Computed values

compound, symmetry, system, method, remark, result
orthorhombic Si₂CN₄, Aea2, Au-on-C substitution (Au_C), HSE06, "spin-orbit coupling matters here, and is left out; less sure for a partly filled d or f shell; the host's gap may be too narrow", (0/-) CTL above the VBM 2.02 eV; (0/-) CTL below the CBM 3.76 eV; (-/2-) CTL above the VBM 3.24 eV; (-/2-) CTL below the CBM 2.54 eV; (2-/3-) CTL above the VBM 3.64 eV; (2-/3-) CTL below the CBM 2.14 eV
zircon (ZrSiO₄), -, Be-on-Si substitution (Be_Si), DD-RSH-CAM, -, (-/2-) CTL above the VBM 2.87 eV; (-/2-) CTL below the CBM 5.13 eV
Ti interstitial in a-Si₂N₂O, -, "ground-state site in each structural model, averaged over models", r2SCAN+rVV10 on r2SCAN geometries, not checked against measurements; a learned potential made the glass; the guest binds to a flaw of the glass in some cells, (2+/+) CTL above the VBM 0.81 eV; (+/0) CTL above the VBM 2.22 eV
cubic GaAl₃P₄, P4̄3m, "Rh-on-Al substitution (Rh_Al), alloy with an ordered atomic arrangement", HSE06, less sure for a partly filled d or f shell, (+/0) CTL above the VBM 0.79 eV; (+/0) CTL below the CBM 1.51 eV; (0/-) CTL above the VBM 1.23 eV; (0/-) CTL below the CBM 1.07 eV
Mg3CdTe4, P-43m, "W on Mg's site, an ordered alloy", r2SCAN+rVV10 with HSE06 band edges, "spin-orbit coupling matters here, and is left out; less sure for a partly filled d or f shell; the host's gap may be too narrow", (2+/+) CTL above the VBM 1.06 eV; (2+/+) CTL below the CBM 1.69 eV; (+/-) CTL above the VBM 2.09 eV; (+/-) CTL below the CBM 0.66 eV
rutile MgF₂, -, W interstitial defect (Wᵢ), HSE06, "a lower state may be missing; spin-orbit coupling matters here, and is left out; less sure for a partly filled d or f shell; the host's gap may be too narrow; this method missed its lab check", (4+/3+) CTL above the VBM 2.45 eV; (4+/3+) CTL below the CBM 7.01 eV; (+/0) CTL above the VBM 7.51 eV; (+/0) CTL below the CBM 1.95 eV; (0/-) CTL above the VBM 8.18 eV; (0/-) CTL below the CBM 1.29 eV
zinc-blende InP, F-43m, "Os on In's site, net spin 0 μB at charge +1 and 1 μB at charge 0", HISS, this method missed its lab check, (+/0) CTL above the VBM 1.11 eV; (+/0) CTL below the CBM 0.62 eV
YAG (Y3Al5O12), Ia-3d, interstitial Au, DD-RSH-CAM, "a lower state may be missing; spin-orbit coupling matters here, and is left out; less sure for a partly filled d or f shell; the host's gap may be too wide; this method missed its lab check", (3+/+) CTL above the VBM 2.84 eV; (3+/+) CTL below the CBM 5.24 eV; (+/-) CTL above the VBM 5.88 eV; (+/-) CTL below the CBM 2.20 eV